Simulation summary

Calculations on a vacancy on the O sublattice neighboring a vacancy on the Ga sublattice in InGaZnO₄ (IGZO) [No. 10] (ordered cations, at the O site with nearest neighbours 2 Ga + 2 Zn (d_avg = 1.99 Å), spin moment 2 μB in the +1 charge state and 1 μB in the 0 charge state) with HISS (remark: one charge is never the lowest (negative U); such values missed their lab check) yield a vertical emission energy for radiative capture of an electron by the defect in charge state +1 of 1.19 eV, a vertical defect-to-conduction-band transition energy, initial charge 0 of 3.83 eV, a vertical photoluminescence energy for hole capture at charge 0 of 0.21 eV and a vertical photoionization energy for hole emission from charge state +1 of 2.85 eV.

Calculations on interstitial H next to interstitial N in monoclinic HfO2 [P21/c] (net spin 0 μB at charge +2 and 1 μB at charge +1, in a metastable form at charge +1) with HSE (remark: one charge is never the lowest (negative U); the host also self-traps holes; such energies were too low in their lab check) yield a vertical photoluminescence energy for hole capture at charge +1 of 3.91 eV.

Calculations on B on Si's site next to a vacancy of O in alpha-quartz SiO2 [P3221] (net spin 1 μB at charge 0 and 0 μB at charge -1) with HSE (remark: the pair isn't bound at some charges; such energies were too low in their lab check) yield a vertical emission energy for radiative capture of an electron by the defect in charge state 0 of 0.76 eV, a vertical defect-to-conduction-band transition energy, initial charge -1 of 5.53 eV, a vertical photoluminescence energy for hole capture at charge -1 of 2.29 eV and a vertical photoionization energy for hole emission from charge state 0 of 7.06 eV.

With HSE, we obtain for Mn on Si's site in β-Si3N4 [P63/m] (net spin 2 μB at charge +1 and 3 μB at charge 0) (remark: such energies were too low in their lab check) a vertical emission energy for radiative capture of an electron by the defect in charge state +1 of 4.31 eV and a vertical photoionization energy for hole emission from charge state +1 of 1.46 eV.

Calculations on Co on Hf's site in HfZrO4 [Pc] (net spin 4 μB at charge +1 and 5 μB at charge 0, in a metastable form at charge +1) with DD-r²SCAN (remark: the same atoms are lower as another defect; may be a broken-symmetry spin state; such values missed their lab check) yield a vertical emission energy for radiative capture of an electron by the defect in charge state +1 of 4.26 eV.

With HISS, we obtain for O-site C in beta-gallia [No. 12] (O site with 4 Ga ligands, mean bond length 2.01 Å, net spin moment 1 μB when the charge is -1 and 0 μB when it is -2, metastable geometry at charge -1) (remark: such values missed their lab check) a vertical emission energy for radiative capture of an electron by the defect in charge state -1 of 0.10 eV and a vertical defect-to-conduction-band transition energy, initial charge -2 of 2.57 eV.

Calculations on a vacancy on the Si sublattice in 4H-silicon carbide [No. 186] (at the h site of Si, total magnetic moment 2 μ_B for q = 0 and 3 μ_B for q = -1, metastable configuration for q = 0) with r²SCAN (remark: may be a broken-symmetry spin state; such energies were too low in their lab check) yield a vertical emission energy for radiative capture of an electron by the defect in charge state 0 of 1.54 eV, a vertical defect-to-conduction-band transition energy, initial charge -1 of 1.98 eV, a vertical photoluminescence energy for hole capture at charge -1 of 0.63 eV and a vertical photoionization energy for hole emission from charge state 0 of 1.06 eV.

With HSE, we obtain for a Ti interstitial defect in hexagonal gallium(III) nitride (net spin moment: 1 μB for charge +3, 2 μB for charge +2) (remark: such energies were too low in their lab check) a vertical emission energy for radiative capture of an electron by the defect in charge state +3 of 0.27 eV, a vertical defect-to-conduction-band transition energy, initial charge +2 of 2.12 eV, a vertical photoluminescence energy for hole capture at charge +2 of 1.09 eV and a vertical photoionization energy for hole emission from charge state +3 of 2.94 eV.